compound & case & method & remark & molecular adsorption energy, E(surface + molecule) − E(surface) − E(molecule) [eV] \\
\hline
amorphous HfO2 with 6.7 OH per nm² & tetrakis(dimethylamido)hafnium adsorbed on a full inhibitor layer of trimethoxy(phenyl)silane (bound by SiPh(OMe)3 + H* → SiC8H11O2* + CH4O; 2.5 per nm²), less one molecule per cell,, 1.19 nm² cell & rev-vdW-DF2//r2SCAN+rVV10 & not checked against measurements; one patch of a glass that a learned potential made; the reference layer relaxed to a lower form & -0.82 \\
bare TiN(100) slab & MoO2Cl2 adsorbed on a full inhibitor layer of benzotriazole (bound by benzotriazole → C6H4N3* + ½ H2; 5.0 per nm²), cell footprint 1.78 nm² & rev-vdW-DF2//r2SCAN+rVV10 & not checked against measurements; its electronic state is in doubt & -0.41 \\